ZnPd2Ca2 (Immm), +3.6% shear strain between [010] and [100] by HSE06 => density of states within about 0.2 eV of the Fermi energy 0.326 states/eV per atom, energy relative to the unstrained structure 3.212 meV/atom, shear stress component 1.319 GPa
ZrY2C3 (P-3m1), on the lattice of Y2ZrN3 by mBEEF => density of states within about 0.2 eV of the Fermi energy 0.548 states/eV per atom
Sc2LiCu2 (I4/mmm), on the lattice of Sc2PtCu2 by r²SCAN+rVV10 => density of states within about 0.2 eV of the Fermi energy 0.562 states/eV per atom
Al3Cu3Ir (R3m) by LDA => density of states within about 0.2 eV of the Fermi energy 0.372 states/eV per atom
GaAs (P2/m) by LDA (VWN) => density of states within about 0.2 eV of the Fermi energy 0.461 states/eV per atom, avg. Fermi velocity v_F 11.86 10⁵ m/s
TiTaMoCo (F-43m) by r2SCAN => density of states within about 0.2 eV of the Fermi energy 0.514 states/eV per atom, avg. Fermi velocity v_F 3.196 10⁵ m/s, G_H 100.8 GPa, VRH Young's modulus 261.0 GPa, stiffness matrix element C11 394.9 GPa, stiffness matrix element C12 120.6 GPa
rock-salt HgO (Fm-3m) by r²SCAN+D3(BJ) => density of states within about 0.2 eV of the Fermi energy 0.351 states/eV per atom, avg. Fermi velocity v_F 3.004 10⁵ m/s, relative energy vs. the Pnma polymorph 104.4 meV/atom
HfTaSi2C4 (P3m1) by LDA => density of states within about 0.2 eV of the Fermi energy 0.368 states/eV per atom
Nb5Ta2 (C2/m) by mBEEF => density of states within about 0.2 eV of the Fermi energy 1.384 states/eV per atom
PtPd2NiGe4 (Pm) by SOGGA => density of states within about 0.2 eV of the Fermi energy 0.281 states/eV per atom
PtBaGe2 (R-3m) by PBEsol => density of states within about 0.2 eV of the Fermi energy 0.381 states/eV per atom, avg. Fermi velocity v_F 5.825 10⁵ m/s
InPt4Ce (F-43m), -2% biaxial strain in the (001) plane by PBEsol (remark: doubtful: the average over energy may be far from the value at the Fermi level itself, and can even change the other way) => density of states within about 0.2 eV of the Fermi energy 0.752 states/eV per atom
Cu3CS4 (I-42m) by HISS (remark: doubtful: the average over energy may be far from the value at the Fermi level itself, and can even change the other way) => density of states within about 0.2 eV of the Fermi energy 0.537 states/eV per atom
purple plague (AuAl2) (Fm-3m), +2% biaxial strain in the (111) plane by PBEsol => density of states within about 0.2 eV of the Fermi energy 0.310 states/eV per atom, avg. Fermi velocity v_F 10.55 10⁵ m/s, energy relative to the unstrained structure 7.923 meV/atom, direction-averaged in-plane stress σ_ip (positive for tension) 3.841 GPa
In2Ga2STe5 (Cm), +3% biaxial strain in the (100) plane by PBEsol => density of states within about 0.2 eV of the Fermi energy 0.069 states/eV per atom, energy relative to the unstrained structure 9.729 meV/atom, direction-averaged in-plane stress σ_ip (positive for tension) 1.625 GPa
ordered In2S0.5Te2.5 (C2/m) by HSE06 (remark: doubtful: this method may have relaxed the cell to another structure than the given one) => density of states within about 0.2 eV of the Fermi energy 0.083 states/eV per atom